Computed values

NbFePb₂O₆ (space group Amm2, orthorhombic)
functional: r²SCAN+U
largest atomic moment: 3.90 μB
magnetisation: 0.00 T
lead of parallel spins over the best other order: -166 meV per magnetic atom
measured: PbFe0.5Nb0.5O3 (alloy, rhombohedral perovskite, R3): ordered moment = 0.8 μB (polycrystal, for Fe, 77 K, neutron diffraction)

Pd2GaSn (space group Pmn21)
functional: r²SCAN
density: 9.48 g/cm³
cohesive energy: 4.11 eV/atom
states at Fermi level: 0.344 per eV per atom

Co₂LiO₃ (space group P3̄m1, trigonal)
functional: r²SCAN+U+rVV10
largest atomic moment: 2.31 μB
magnetisation: 0.00 T
size of the spin polarisation at Fermi level: 0.0 %
lead of parallel spins over the best other order: -15 meV per magnetic atom

PdAg₂Br₄ (space group C2/m, monoclinic)
functional: HSE
calculated least direct gap: 1.79 eV

monoclinic sodium nickelate
functional: HSE
net magnetic moment: 0.25 μB/atom

Cu₃K₃P₂ (space group R3̄m, rhombohedral)
functional: HSEsol
formation energy: -0.39 eV/atom

ordered Zr₀.₅Ti₀.₅Al (space group P4/mmm, tetragonal)
functional: r²SCAN
formation energy: -0.43 eV/atom

BiSiS3 (space group P21/c)
functional: r²SCAN+rVV10
formation energy: -0.56 eV/atom

Fe₂KSbO₅ (space group P3, trigonal)
functional: r²SCAN+U
density: 4.23 g/cm³
energy above competing phases: 55 meV/atom

K4Na2Al2H11 (space group P4mm)
functional: G0W0@r²SCAN
calculated least direct gap by G0W0 with spin-orbit coupling: 3.04 eV
calculated excess of the least direct gap over the band gap by G0W0 with spin-orbit coupling: 0.90 eV

MoMg₃Li₅O₈F (space group R3, rhombohedral)
functional: r²SCAN
bulk modulus: 104 GPa

CoZnO₂ (space group Pmc2₁, orthorhombic)
functional: r²SCAN+U
net magnetic moment: 0.00 μB/atom